* hexagonal PbSe2Ta (space group P-6m2), -1% uniaxial strain along [11-20]: SevenNet-l3i5 (machine-learned potential) energy relative to the unstrained structure 0.635 meV atom⁻¹, uniaxial tensile stress (negative in compression) -0.827 GPa
* trigonal AlBN2 (space group P3m1), -3.6% biaxial strain in the (0001) plane, other dimensions held: PW91 (remark: doubtful: it includes the strain energy of another functional's geometry) energy relative to the unstrained structure 41.66 meV atom⁻¹
* orthorhombic PtSi (space group Pnma), -1.2% biaxial strain in the (001) plane: MACE-MPA-0 (machine-learned potential) energy relative to the unstrained structure 3.506 meV atom⁻¹, average in-plane stress (tensile positive) -3.158 GPa
* ZrMoS4 (space group P-6m2), +1.5% uniaxial strain along [11-20], other dimensions held: GFN1-xTB (tight binding) energy relative to the unstrained structure 1.693 meV atom⁻¹, uniaxial tensile stress (negative in compression) 1.823 GPa
* AlO3Sc perovskite (space group Pnma), +2.4% biaxial strain in the (001) plane, other dimensions held: rigid-ion Morse (force field) energy relative to the unstrained structure 17.37 meV atom⁻¹, average in-plane stress (tensile positive) 11.44 GPa
* rhombohedral Co2NiPd (space group R-3m), -3% biaxial strain in the (0001) plane, other dimensions held: MACE-MPA-0 (machine-learned potential) energy relative to the unstrained structure 35.81 meV atom⁻¹, average in-plane stress (tensile positive) -16.96 GPa
* trigonal AlAsIn5P5 (space group P3m1), +2.4% uniaxial strain along [1-100]: PET-OMAD-S (machine-learned potential) energy relative to the unstrained structure 3.779 meV atom⁻¹, uniaxial tensile stress (negative in compression) 2.020 GPa
* rhombohedral K2NbO6Ta (space group R3m), +2.25% biaxial strain in the (0001) plane, other dimensions held: PET-OMat-S (machine-learned potential) energy relative to the unstrained structure 11.20 meV atom⁻¹, average in-plane stress (tensile positive) 5.505 GPa
* Hf3Zr2O10 (space group I4/mmm), -1.5% biaxial strain in the (001) plane: GGA-PBEsol energy relative to the unstrained structure 10.37 meV atom⁻¹, average in-plane stress (tensile positive) -10.19 GPa
* FeB-type SiTi, -2.4% uniaxial strain along [010]: SevenNet-0 (machine-learned potential) energy relative to the unstrained structure 2.665 meV atom⁻¹, uniaxial tensile stress (negative in compression) -2.288 GPa
* tetragonal PbSe5Sn4 (space group I4/mmm), +1.5% uniaxial strain along [100]: GGA-PBEsol energy relative to the unstrained structure 1.042 meV atom⁻¹, uniaxial tensile stress (negative in compression) 0.735 GPa
* orthorhombic KLaSi4 (space group Pmmm), +1% biaxial strain in the (100) plane: MACE-MPA-0 (machine-learned potential) energy relative to the unstrained structure 0.962 meV atom⁻¹, average in-plane stress (tensile positive) 0.672 GPa
* AsGa, -1.5% uniaxial strain along [111]: PBE+D3(BJ) energy relative to the unstrained structure 1.958 meV atom⁻¹, uniaxial tensile stress (negative in compression) -1.851 GPa
* Mo3VS7Se (space group Cm), +3.38% shear strain between [001] and [010]: PBE+D3(BJ) energy relative to the unstrained structure 4.940 meV atom⁻¹, shear stress 2.717 GPa
* orthorhombic O9Te2V2 (space group Fdd2), +2% biaxial strain in the (001) plane, other dimensions held: GGA-PBE energy relative to the unstrained structure 1.232 meV atom⁻¹, average in-plane stress (tensile positive) 1.029 GPa
* monoclinic F3Nb2O2 (space group C2/c), +1% biaxial strain in the (001) plane: GGA-PBE energy relative to the unstrained structure 1.359 meV atom⁻¹, average in-plane stress (tensile positive) 1.679 GPa
* SnGeO4 (space group Pmn21), -3% biaxial strain in the (010) plane, other dimensions held: rigid-ion Morse (force field) energy relative to the unstrained structure 35.90 meV atom⁻¹, average in-plane stress (tensile positive) -19.23 GPa
* monoclinic MgO2Zn (space group Cm), +2% biaxial strain in the (010) plane: MACE-MPA-0 (machine-learned potential) energy relative to the unstrained structure 5.593 meV atom⁻¹, average in-plane stress (tensile positive) 3.675 GPa
* tetragonal HfO4Zr (space group P-4m2), -1.5% biaxial strain in the (100) plane: WC energy relative to the unstrained structure 4.985 meV atom⁻¹, average in-plane stress (tensile positive) -4.942 GPa
* Pt2CuIn (space group P4/mmm), -1% uniaxial strain along [100]: PET-OMat-S (machine-learned potential) energy relative to the unstrained structure 0.659 meV atom⁻¹, uniaxial tensile stress (negative in compression) -1.279 GPa
* orthorhombic As5Ga4In (space group Imm2), +2% biaxial strain in the (001) plane, other dimensions held: AM05 energy relative to the unstrained structure 8.134 meV atom⁻¹, average in-plane stress (tensile positive) 2.537 GPa
* cubic Ta (space group Im-3m), +1.5% biaxial strain in the (110) plane: spline MEAM (force field) energy relative to the unstrained structure 8.182 meV atom⁻¹, average in-plane stress (tensile positive) 4.597 GPa
* fluorite-type CoSi2 (space group Fm-3m), -1% biaxial strain in the (111) plane: SevenNet-l3i5 (machine-learned potential) energy relative to the unstrained structure 1.849 meV atom⁻¹, average in-plane stress (tensile positive) -2.271 GPa
* triclinic ReSb4 (space group P-1), -1% biaxial strain in the (100) plane: PET-OMat-S (machine-learned potential) energy relative to the unstrained structure 2.518 meV atom⁻¹, average in-plane stress (tensile positive) -1.477 GPa